Relaxed structures from a DFT study of Ni(PF3)2 adsorbed on Al-terminated NiAl(100)

They can include metastable forms and reference structures, such as a clean host or a free molecule. Learned potentials proposed many of the starting structures, and made any amorphous part.

A slab (Al48F6Ni37P2), relaxed in rev-vdW-DF2 with the first 48 atoms held:
93
Lattice="10.3862 0 0 -3.9947 9.5872 0 0 0 25" pbc="T T F"
Al 1.997 0.4 6
Al 5.992 1.198 6
Al -0.399 1.997 6
Al 3.595 2.796 6
Al 7.59 3.595 6
Al 1.198 4.394 6
Al 5.193 5.193 6
Al -1.198 5.992 6
Al 2.796 6.791 6
Al 6.791 7.59 6
Al 0.399 8.389 6
Al 4.394 9.188 6
Ni 0 0 7.44
Ni 3.995 0.799 7.44
Ni 7.989 1.598 7.44
Ni 1.598 2.397 7.44
Ni 5.593 3.196 7.44
Ni -0.799 3.995 7.44
Ni 3.196 4.794 7.44
Ni 7.19 5.593 7.44
Ni 0.799 6.392 7.44
Ni 4.794 7.19 7.44
Ni -1.598 7.989 7.44
Ni 2.397 8.788 7.44
Al 1.997 0.4 8.881
Al 5.992 1.198 8.881
Al -0.399 1.997 8.881
Al 3.595 2.796 8.881
Al 7.59 3.595 8.881
Al 1.198 4.394 8.881
Al 5.193 5.193 8.881
Al -1.198 5.992 8.881
Al 2.796 6.791 8.881
Al 6.791 7.59 8.881
Al 0.399 8.389 8.881
Al 4.394 9.188 8.881
Ni 0 0 10.321
Ni 3.995 0.799 10.321
Ni 7.989 1.598 10.321
Ni 1.598 2.397 10.321
Ni 5.593 3.196 10.321
Ni -0.799 3.995 10.321
Ni 3.196 4.794 10.321
Ni 7.19 5.593 10.321
Ni 0.799 6.392 10.321
Ni 4.794 7.19 10.321
Ni -1.598 7.989 10.321
Ni 2.397 8.788 10.321
Al 1.991 0.397 11.786
Al 5.973 1.183 11.761
Al -0.406 2.023 11.774
Al 3.588 2.773 11.762
Al 7.597 3.619 11.762
Al 1.205 4.368 11.774
Al 5.212 5.209 11.761
Al -1.192 5.995 11.786
Al 2.822 6.794 11.773
Al 6.791 7.596 11.785
Al 0.399 8.383 11.785
Al 4.369 9.185 11.773
Ni 10.345 0.027 13.184
Ni 7.943 1.63 13.186
Ni 5.593 3.196 13.239
Ni 3.242 4.761 13.186
Ni 0.839 6.364 13.184
Ni 3.965 0.76 13.261
Ni 1.562 2.369 13.331
Ni -0.763 4.022 13.331
Ni 7.219 5.631 13.261
Ni 4.803 7.237 13.328
Ni -1.598 7.989 13.288
Ni 2.387 8.742 13.327
Al 5.972 1.193 14.571
Al -0.465 1.979 14.63
Al 3.601 2.777 14.575
Al 7.585 3.615 14.575
Al 1.264 4.412 14.631
Al 5.213 5.199 14.571
Al 2.805 6.721 14.629
Al 4.385 9.258 14.63
Al 1.931 0.389 14.679
Al -1.132 6.002 14.679
Al 6.777 7.655 14.666
Al 0.414 8.324 14.666
Ni -1.599 7.988 16.064
F 4.11 0.988 17.236
F 7.073 5.399 17.233
P -2.517 6.76 17.468
P -0.684 9.215 17.471
F 6.784 7.433 18.407
F 0.398 8.541 18.413
F 2.377 0.18 18.627
F -1.586 6.21 18.628

A slab (Al48F6Ni37P2), relaxed in rev-vdW-DF2 with the first 48 atoms held:
93
Lattice="10.3862 0 0 -3.9947 9.5872 0 0 0 25" pbc="T T F"
Al 1.997 0.4 6
Al 5.992 1.198 6
Al -0.399 1.997 6
Al 3.595 2.796 6
Al 7.59 3.595 6
Al 1.198 4.394 6
Al 5.193 5.193 6
Al -1.198 5.992 6
Al 2.796 6.791 6
Al 6.791 7.59 6
Al 0.399 8.389 6
Al 4.394 9.188 6
Ni 0 0 7.44
Ni 3.995 0.799 7.44
Ni 7.989 1.598 7.44
Ni 1.598 2.397 7.44
Ni 5.593 3.196 7.44
Ni -0.799 3.995 7.44
Ni 3.196 4.794 7.44
Ni 7.19 5.593 7.44
Ni 0.799 6.392 7.44
Ni 4.794 7.19 7.44
Ni -1.598 7.989 7.44
Ni 2.397 8.788 7.44
Al 1.997 0.4 8.881
Al 5.992 1.198 8.881
Al -0.399 1.997 8.881
Al 3.595 2.796 8.881
Al 7.59 3.595 8.881
Al 1.198 4.394 8.881
Al 5.193 5.193 8.881
Al -1.198 5.992 8.881
Al 2.796 6.791 8.881
Al 6.791 7.59 8.881
Al 0.399 8.389 8.881
Al 4.394 9.188 8.881
Ni 0 0 10.321
Ni 3.995 0.799 10.321
Ni 7.989 1.598 10.321
Ni 1.598 2.397 10.321
Ni 5.593 3.196 10.321
Ni -0.799 3.995 10.321
Ni 3.196 4.794 10.321
Ni 7.19 5.593 10.321
Ni 0.799 6.392 10.321
Ni 4.794 7.19 10.321
Ni -1.598 7.989 10.321
Ni 2.397 8.788 10.321
Al 1.991 0.424 11.772
Al 5.985 1.174 11.761
Al -0.393 2.022 11.761
Al 3.602 2.772 11.772
Al 7.608 3.611 11.761
Al 1.204 4.397 11.785
Al 5.219 5.197 11.774
Al -1.198 5.999 11.786
Al 2.796 6.784 11.786
Al 6.765 7.586 11.774
Al 0.394 8.386 11.785
Al 4.376 9.172 11.761
Ni 10.341 0.034 13.186
Ni 7.989 1.598 13.236
Ni 5.638 3.162 13.186
Ni 3.236 4.766 13.185
Ni -1.638 8.018 13.184
Ni 3.958 0.773 13.326
Ni 1.635 2.423 13.326
Ni -0.775 4.037 13.261
Ni 7.203 5.637 13.331
Ni 0.799 6.392 13.288
Ni 4.781 7.146 13.332
Ni 2.373 8.746 13.262
Al 1.932 0.382 14.63
Al 5.996 1.176 14.573
Al -0.404 2.019 14.573
Al 3.661 2.814 14.63
Al 7.608 3.597 14.572
Al 5.202 5.123 14.63
Al 6.782 7.66 14.63
Al 4.376 9.186 14.572
Al 1.262 4.405 14.667
Al -1.214 6.06 14.678
Al 2.812 6.723 14.679
Al 0.336 8.378 14.667
Ni 0.799 6.392 16.063
F -0.959 3.833 17.236
F 2.555 8.951 17.236
P 0.003 5.084 17.47
P 1.593 7.701 17.47
F 1.03 4.333 18.416
F 0.564 8.453 18.413
F -0.86 5.745 18.624
F 2.453 7.041 18.627

A slab (Al48F6Ni37P2), relaxed in rev-vdW-DF2 with the first 48 atoms held:
93
Lattice="10.3862 0 0 -3.9947 9.5872 0 0 0 25" pbc="T T F"
Al 1.997 0.4 6
Al 5.992 1.198 6
Al -0.399 1.997 6
Al 3.595 2.796 6
Al 7.59 3.595 6
Al 1.198 4.394 6
Al 5.193 5.193 6
Al -1.198 5.992 6
Al 2.796 6.791 6
Al 6.791 7.59 6
Al 0.399 8.389 6
Al 4.394 9.188 6
Ni 0 0 7.44
Ni 3.995 0.799 7.44
Ni 7.989 1.598 7.44
Ni 1.598 2.397 7.44
Ni 5.593 3.196 7.44
Ni -0.799 3.995 7.44
Ni 3.196 4.794 7.44
Ni 7.19 5.593 7.44
Ni 0.799 6.392 7.44
Ni 4.794 7.19 7.44
Ni -1.598 7.989 7.44
Ni 2.397 8.788 7.44
Al 1.997 0.4 8.881
Al 5.992 1.198 8.881
Al -0.399 1.997 8.881
Al 3.595 2.796 8.881
Al 7.59 3.595 8.881
Al 1.198 4.394 8.881
Al 5.193 5.193 8.881
Al -1.198 5.992 8.881
Al 2.796 6.791 8.881
Al 6.791 7.59 8.881
Al 0.399 8.389 8.881
Al 4.394 9.188 8.881
Ni 0 0 10.321
Ni 3.995 0.799 10.321
Ni 7.989 1.598 10.321
Ni 1.598 2.397 10.321
Ni 5.593 3.196 10.321
Ni -0.799 3.995 10.321
Ni 3.196 4.794 10.321
Ni 7.19 5.593 10.321
Ni 0.799 6.392 10.321
Ni 4.794 7.19 10.321
Ni -1.598 7.989 10.321
Ni 2.397 8.788 10.321
Al 2.015 0.415 11.761
Al 5.997 1.201 11.785
Al -0.373 2.001 11.774
Al 3.595 2.803 11.786
Al 7.59 3.588 11.786
Al 1.172 4.39 11.774
Al 5.188 5.19 11.785
Al -1.216 5.976 11.761
Al 2.79 6.816 11.772
Al 6.784 7.566 11.761
Al 0.406 8.413 11.761
Al 4.401 9.163 11.772
Ni 8.03 1.57 13.185
Ni 3.155 4.822 13.184
Ni 0.753 6.425 13.186
Ni -1.598 7.989 13.237
Ni -3.949 9.554 13.186
Ni 4.018 0.841 13.261
Ni 1.61 2.442 13.331
Ni 5.593 3.196 13.288
Ni -0.811 3.95 13.331
Ni 7.167 5.55 13.261
Ni 4.757 7.164 13.326
Ni 2.434 8.814 13.326
Al 2.015 0.402 14.572
Al -0.391 1.928 14.63
Al 1.19 4.464 14.63
Al -1.216 5.99 14.572
Al 2.731 6.773 14.63
Al 6.795 7.568 14.573
Al 0.395 8.411 14.573
Al 4.46 9.206 14.63
Al 6.056 1.209 14.669
Al 3.579 2.864 14.677
Al 7.606 3.527 14.677
Al 5.13 5.183 14.668
Ni 5.593 3.196 16.063
F 3.829 0.64 17.234
F 7.357 5.751 17.234
P 4.787 1.894 17.469
P 6.399 4.498 17.469
F 5.807 1.149 18.425
F 5.378 5.243 18.425
F 3.914 2.558 18.614
F 7.271 3.833 18.614

A slab (Al48F6Ni37P2), relaxed in rev-vdW-DF2 with the first 48 atoms held:
93
Lattice="10.3862 0 0 -3.9947 9.5872 0 0 0 25" pbc="T T F"
Al 1.997 0.4 6
Al 5.992 1.198 6
Al -0.399 1.997 6
Al 3.595 2.796 6
Al 7.59 3.595 6
Al 1.198 4.394 6
Al 5.193 5.193 6
Al -1.198 5.992 6
Al 2.796 6.791 6
Al 6.791 7.59 6
Al 0.399 8.389 6
Al 4.394 9.188 6
Ni 0 0 7.44
Ni 3.995 0.799 7.44
Ni 7.989 1.598 7.44
Ni 1.598 2.397 7.44
Ni 5.593 3.196 7.44
Ni -0.799 3.995 7.44
Ni 3.196 4.794 7.44
Ni 7.19 5.593 7.44
Ni 0.799 6.392 7.44
Ni 4.794 7.19 7.44
Ni -1.598 7.989 7.44
Ni 2.397 8.788 7.44
Al 1.997 0.4 8.881
Al 5.992 1.198 8.881
Al -0.399 1.997 8.881
Al 3.595 2.796 8.881
Al 7.59 3.595 8.881
Al 1.198 4.394 8.881
Al 5.193 5.193 8.881
Al -1.198 5.992 8.881
Al 2.796 6.791 8.881
Al 6.791 7.59 8.881
Al 0.399 8.389 8.881
Al 4.394 9.188 8.881
Ni 0 0 10.321
Ni 3.995 0.799 10.321
Ni 7.989 1.598 10.321
Ni 1.598 2.397 10.321
Ni 5.593 3.196 10.321
Ni -0.799 3.995 10.321
Ni 3.196 4.794 10.321
Ni 7.19 5.593 10.321
Ni 0.799 6.392 10.321
Ni 4.794 7.19 10.321
Ni -1.598 7.989 10.321
Ni 2.397 8.788 10.321
Al 1.99 0.377 11.761
Al 6 1.221 11.761
Al -0.393 1.972 11.774
Al 3.615 2.812 11.761
Al 7.596 3.598 11.786
Al 1.224 4.398 11.773
Al 5.194 5.199 11.785
Al -1.199 5.986 11.785
Al 2.771 6.787 11.773
Al 6.785 7.587 11.786
Al 0.38 8.373 11.761
Al 4.387 9.213 11.774
Ni 3.994 0.799 13.238
Ni 1.647 2.367 13.186
Ni -0.758 3.968 13.184
Ni 4.753 7.217 13.185
Ni 2.348 8.818 13.186
Ni 8.026 1.626 13.331
Ni 5.623 3.234 13.261
Ni 3.206 4.838 13.327
Ni 7.191 5.592 13.287
Ni 0.79 6.348 13.327
Ni -1.628 7.951 13.261
Ni 6.354 9.558 13.33
Al 2.002 0.382 14.572
Al 5.987 1.216 14.571
Al -0.332 2.015 14.63
Al 3.618 2.801 14.573
Al 1.207 4.327 14.63
Al 2.788 6.859 14.63
Al 0.377 8.384 14.573
Al 4.326 9.17 14.63
Al 7.658 3.606 14.679
Al 5.179 5.257 14.667
Al -1.183 5.928 14.666
Al 6.723 7.579 14.679
Ni 7.192 5.593 16.063
F 5.499 2.992 17.237
F -1.495 8.191 17.236
P 6.285 4.36 17.47
P -2.283 6.824 17.469
F 5.197 5.024 18.411
F -1.193 6.158 18.407
F 7.224 3.818 18.627
F 7.168 7.367 18.629

A slab (Al48F6Ni37P2), relaxed in rev-vdW-DF2 with the first 48 atoms held:
93
Lattice="10.3862 0 0 -3.9947 9.5872 0 0 0 25" pbc="T T F"
Al 1.997 0.4 6
Al 5.992 1.198 6
Al -0.399 1.997 6
Al 3.595 2.796 6
Al 7.59 3.595 6
Al 1.198 4.394 6
Al 5.193 5.193 6
Al -1.198 5.992 6
Al 2.796 6.791 6
Al 6.791 7.59 6
Al 0.399 8.389 6
Al 4.394 9.188 6
Ni 0 0 7.44
Ni 3.995 0.799 7.44
Ni 7.989 1.598 7.44
Ni 1.598 2.397 7.44
Ni 5.593 3.196 7.44
Ni -0.799 3.995 7.44
Ni 3.196 4.794 7.44
Ni 7.19 5.593 7.44
Ni 0.799 6.392 7.44
Ni 4.794 7.19 7.44
Ni -1.598 7.989 7.44
Ni 2.397 8.788 7.44
Al 1.997 0.4 8.881
Al 5.992 1.198 8.881
Al -0.399 1.997 8.881
Al 3.595 2.796 8.881
Al 7.59 3.595 8.881
Al 1.198 4.394 8.881
Al 5.193 5.193 8.881
Al -1.198 5.992 8.881
Al 2.796 6.791 8.881
Al 6.791 7.59 8.881
Al 0.399 8.389 8.881
Al 4.394 9.188 8.881
Ni 0 0 10.321
Ni 3.995 0.799 10.321
Ni 7.989 1.598 10.321
Ni 1.598 2.397 10.321
Ni 5.593 3.196 10.321
Ni -0.799 3.995 10.321
Ni 3.196 4.794 10.321
Ni 7.19 5.593 10.321
Ni 0.799 6.392 10.321
Ni 4.794 7.19 10.321
Ni -1.598 7.989 10.321
Ni 2.397 8.788 10.321
Al 5.973 1.207 11.75
Al -0.381 1.989 11.749
Al 2.003 0.401 11.786
Al 3.589 2.793 11.785
Al 7.576 3.61 11.751
Al 1.201 4.397 11.786
Al 5.195 5.201 11.785
Al -1.196 5.993 11.786
Al 2.794 6.79 11.786
Al 6.79 7.582 11.786
Al 0.398 8.385 11.786
Al 4.409 9.173 11.751
Ni 7.989 1.598 13.128
Ni -0.819 3.958 13.172
Ni 2.418 8.825 13.173
Ni 10.353 0.021 13.258
Ni 4.026 0.783 13.321
Ni 1.567 2.411 13.32
Ni 5.626 3.175 13.259
Ni 3.161 4.821 13.274
Ni 7.221 5.571 13.327
Ni 0.799 6.39 13.293
Ni 4.764 7.213 13.327
Ni -1.562 7.961 13.275
Al 1.988 0.381 14.58
Al 6.053 1.192 14.624
Al -0.459 2.004 14.624
Al 3.604 2.813 14.579
Al 7.622 3.54 14.625
Al 5.183 5.178 14.579
Al 6.802 7.607 14.579
Al 4.363 9.244 14.625
Al 1.134 4.374 14.673
Al -1.185 5.916 14.68
Al 2.784 6.865 14.679
Al 0.466 8.406 14.673
Ni 0.801 6.389 16.064
F 3.429 4.734 17.237
F -1.825 8.039 17.244
P 2.055 5.51 17.471
P -0.45 7.264 17.476
F 1.412 4.425 18.432
F 0.193 8.348 18.437
F -0.987 6.303 18.616
F 2.595 6.468 18.613
